C3 Hf1 N1 Zr3 in R3m, rhombohedral by GGA-PBEsol → mean density of states in a window of roughly ±0.2 eV centred on EF 0.173 states/eV per atom
GaGe2SbTe5 in P3m1, -0.75% biaxial strain in the (0001) plane by GGA-PBE → mean density of states in a window of roughly ±0.2 eV centred on EF 0.312 states/eV per atom
Pb3Ge5 in P3m1 by GGA-PBEsol → mean density of states in a window of roughly ±0.2 eV centred on EF 0.174 states/eV per atom
C4 Hf1 Mo2 Ti1 in C2/m, monoclinic by r2SCAN+SOC → mean density of states in a window of roughly ±0.2 eV centred on EF 0.314 states/eV per atom
Co1 Mn1 Pd1 Pt5 in Pmm2, orthorhombic by LAK → mean density of states in a window of roughly ±0.2 eV centred on EF 0.586 states/eV per atom, spin polarization near the Fermi level 7.64 %, max. atomic spin moment ms 3.941 μB
Co6 Ti1 W1 in P4/mmm, tetragonal by TPSS → mean density of states in a window of roughly ±0.2 eV centred on EF 0.819 states/eV per atom
B2 C1 Si1 Zn1 in Pmn2₁, orthorhombic, +2.4% [100] uniaxial strain by GGA-PBEsol → mean density of states in a window of roughly ±0.2 eV centred on EF 0.111 states/eV per atom, strain energy 5.586 meV per atom, σ (uniaxial, tension positive) 5.932 GPa
Zr3Ti3C4 in P3m1 by optB88-vdW (remark: doubtful) → mean density of states in a window of roughly ±0.2 eV centred on EF 0.257 states/eV per atom
S4 Sn2 W1 Zr1 in P6̄m2, hexagonal by LDA (VWN) → mean density of states in a window of roughly ±0.2 eV centred on EF 0.303 states/eV per atom
Al4 Ni3 in C2/m, monoclinic, -0.5% [001] uniaxial strain by DFT-LDA → mean density of states in a window of roughly ±0.2 eV centred on EF 0.480 states/eV per atom
MnNbAs2 in P-3m1, -1% biaxial strain in the (0001) plane by GGA-PBE (remark: doubtful: it relaxed to a cell whose proportions differ from the given one's by over 8%) → mean density of states in a window of roughly ±0.2 eV centred on EF 0.653 states/eV per atom, mean carrier speed at the Fermi energy 3.291 10⁵ m/s, spin polarization near the Fermi level -35.60 %, max. atomic spin moment ms 3.478 μB, strain energy 1.516 meV per atom, average in-plane stress (tensile positive) -1.169 GPa
B2 RuAl in Pm-3m, -4.5% uniaxial strain along [001] by r²SCAN → mean density of states in a window of roughly ±0.2 eV centred on EF 0.696 states/eV per atom, mean carrier speed at the Fermi energy 6.131 10⁵ m/s, strain energy 23.77 meV per atom, σ (uniaxial, tension positive) -13.17 GPa